First-principles data

| compound | symmetry | method | result |
|---|---|---|---|
| Ge4SnSiN8 | R3m | PBEsol | elastic tensor component C33 495.9 GPa; elastic tensor component C44 148.7 GPa; Γ-point frequency of the computational cell's topmost phonon branch 827.0 cm-1; energy relative to the composition-weighted average of Ge2SiN4 and Ge2SnN4 in their R3m forms 55 meV atom⁻¹; isotropic Poisson ratio (VRH) 0.216; calculated Vickers hardness (empirical relation) 24.46 GPa |
| InGa2AlO6 | R3 | LDA | elastic tensor component C33 329.1 GPa; elastic tensor component C44 87.51 GPa; isotropic Poisson ratio (VRH) 0.301; polycrystalline longitudinal sound velocity 7.405 km/s; polycrystalline shear wave velocity 3.952 km/s; elastic Debye temperature θ_D 615.1 K |
| LaSiGeTaO8 | I-4m2 | PBE | elastic tensor component C33 436.9 GPa; elastic tensor component C44 13.89 GPa; Γ-point frequency of the computational cell's topmost phonon branch 851.3 cm-1; isotropic Poisson ratio (VRH) 0.383 |
| SnGe2SeTe2 | P3m1 | LDA | elastic tensor component C33 56.95 GPa; elastic tensor component C44 39.81 GPa; isotropic Poisson ratio (VRH) 0.220; polycrystalline longitudinal sound velocity 3.721 km/s; polycrystalline shear wave velocity 2.230 km/s; elastic Debye temperature θ_D 247.9 K |